Q: What does DFT-LDA give for HfSi2GeO8 (space group Cmm2)?
A: The direction-averaged hole mass mh (harmonic mean) is 1.682 mₑ.

Q: What does B1WC give for In3Al3P2Sb4 (space group P3m1)?
A: The calculated electronic band gap is 0.38 eV.

Task: estimate the mBEEF result for MgTe (space group R3m) (+1% equibiaxial strain in (0001)).
Answer: energy difference ΔE with respect to the unstrained lattice 1.505 meV atom⁻¹ and mean in-plane normal stress in the tension-positive convention 0.714 GPa

Task: estimate the DFT (PBEsol) result for TiMg (space group P4/nmm).
Answer: wavenumber of the lowest-lying optical phonon at the Brillouin zone centre (negative if imaginary) 129.1 cm^-1

Q: What does PET-OMat-S (machine-learned potential) give for Ta2Si3C4Ge (space group I-4m2) (-4.5% biaxial strain in the (110) plane, other dimensions held)?
A: The energy difference ΔE with respect to the unstrained lattice is 65.25 meV atom⁻¹ and the mean in-plane normal stress in the tension-positive convention is -18.68 GPa.

Task: estimate the r2SCAN meta-GGA result for Ga2Al2N3P (space group P3m1) (-0.8% biaxial strain in the (0001) plane) (remark: without LO-TO splitting).
Answer: highest phonon wavenumber at q = 0 (without LO–TO splitting) 748 cm^-1

Task: estimate the HSE06 hybrid DFT result for Na3Ag2AuC6 (space group C2/m) (remark: doubtful: it includes the strain energy of another functional's geometry).
Answer: excess enthalpy over a mechanical mixture of P4/mmm NaAgC2 and P4/mmm NaAuC2 -2.076 meV atom⁻¹

Q: What does HSE06 hybrid DFT give for CsLiSnBr4Cl2 (space group C2) (-2% equibiaxial strain in (001))?
A: The calculated electronic band gap is 3.42 eV.

Task: estimate the PET-OMAD-S (machine-learned potential) result for TlAlPAs (space group P-4m2).
Answer: single-crystal elastic constant C44 36.96 GPa, Voigt-Reuss-Hill Poisson ratio ν_VRH 0.308, longitudinal sound speed in the polycrystalline material 4.183 km/s, vt (polycrystal) 2.202 km/s and Debye temperature (elastic) 251.4 K

Q: What does r2SCAN meta-GGA give for SrPdAg4 (space group P-6m2) (-3% biaxial strain in the (10-10) plane, other dimensions held) (remark: without LO-TO splitting)?
A: The highest phonon wavenumber at q = 0 (without LO–TO splitting) is 232 cm^-1.

Task: estimate the PET-OMat-S (machine-learned potential) result for Ag2HgSiSe3Te (space group Cm) (+0.75% equibiaxial strain in (001)).
Answer: V/N 28.2 Å3/atom

Q: What does mBEEF give for CaS2 (space group C2/c) (remark: doubtful)?
A: The conduction-band effective mass is 0.38 mₑ.

Q: What does DFT (PBEsol) give for HfGaSi (space group Imma) (remark: without LO-TO splitting)?
A: The highest phonon wavenumber at q = 0 (without LO–TO splitting) is 386 cm^-1.

Q: What does PET-MAD-S 1.6 (machine-learned potential) give for In4NPAs2 (space group P-42m)?
A: The V/N is 24.0 Å3/atom.

Task: estimate the PET-OMAD-S (machine-learned potential) result for MgCa2S3 (space group Immm).
Answer: V/N 20.7 Å3/atom

Task: estimate the r2SCAN+D3(BJ) result for WSTe (space group R3m) (external pressure of 4.5 GPa).
Answer: volumetric strain -6.940 %

Q: What does rev-vdW-DF2 give for ZrMnCoGe (space group F-43m) (+3% equibiaxial strain in (001))?
A: The energy difference ΔE with respect to the unstrained lattice is 24.65 meV atom⁻¹ and the mean in-plane normal stress in the tension-positive convention is 9.414 GPa.

Q: What does PET-OMAD-S (machine-learned potential) give for ordered SrZn2In0.5Ga0.5Ge (space group Amm2)?
A: The ΔEf is -0.37 eV atom⁻¹.

Task: estimate the MACE-MPA-0 (machine-learned potential) result for Ba3SrTaNbO9 (space group P3m1).
Answer: V/N 16.2 Å3/atom

Q: What does DFT (PBEsol) give for KClF2 (space group P63/mmc)?
A: The V/N is 22.8 Å3/atom.

Q: What does HSE12 give for CsVCl6 (space group F-43m)?
A: The calculated electronic band gap is 2.57 eV.

Task: estimate the r2SCAN meta-GGA result for AuAsO4 (space group C2/c).
Answer: ΔEf -0.81 eV atom⁻¹

Q: What does r2SCAN meta-GGA give for BaHfAs2O8 (space group C2/m) (at 16 GPa)?
A: The a is 7.464 Å, the b lattice parameter is 5.459 Å, the length of lattice vector c is 7.485 Å, the mass density is 6.552 g/cm³, the avg. NN distance rNN is 1.772 Å and the distance from oxygen to the furthest atom in its first coordination sphere is 1.680 Å.

Q: What does PBEsol on HSE06 bands + spin-orbit coupling give for MgZn2O3 (space group I4/mmm)?
A: The μn (directional avg., T = 300 K) is 313.9 cm²/(V s), the electron mobility (⊥ c, 300 K) is 317.4 cm²/(V s), the μe along c at 300 K is 307.1 cm²/(V s), the μn (∥ strain plane, avg., 300 K) is 317.4 cm²/(V s) and the electron mobility μ⊥ (perpendicular to the strained plane, T = 300 K) is 307.1 cm²/(V s).